Calculated properties

Compound & System & Theory & Remark & Rh 3d5/2 core-level binding energy relative to EF (calibrated against one experimental peak) [eV] & Rh 3d5/2 relative binding energy (substrate line set to zero) [eV] \\
\hline
uncovered (111) face of rhodium & surface Rh atom (bonded to 9 Rh, and to C of the adsorbate; 0.1 Å above the adsorbate-free surface's top heavy atom) beside reacted MgCp2 (split into C5H5Mg (on Rh) and C5H5 (on Rh)), coverage = 1.01/nm2 & RPBE ΔSCF on r²SCAN+rVV10 geometries & its lab check passed, but had no case like this; other products may be lower & 307.01 & -0.21 \\